Calculated properties

With HSE06, we obtain for an O vacancy (charge +1; the missing O was bonded to 2 Ga and 1 Zn; nearest metals Ga at 1.8 Å, Zn at 2.0 Å, Ga at 2.6 Å, Ga at 3.0 Å and Zn at 3.5 Å) in a-InGaZnO₄ obtained at a quenching rate of 3 K ps⁻¹ (remark: not checked against measurements; a learned potential made the glass) an energy relative to the average of the two neighboring charge states (positive if this form is never stable) of 1.63 eV.